crystal & case & method & remark & ¹⁷O QCC (C_Q) [MHz] \\
\hline
non-crystalline InGaZnO4 formed by cooling at 270 kelvin per picosecond & O atom (bonded to 1 In, 1 Ga and 1 Zn; 2.78 Å from the defect) at an O vacancy (charge +2; the missing O was bonded to 2 In and 2 Zn; nearest metals In at 2.4 Å, Zn at 2.4 Å, In at 2.4 Å, Zn at 2.5 Å and Zn at 3.2 Å) & HSE06 on r²SCAN geometries & such values missed their lab check; a learned potential made the glass & 5.44 \\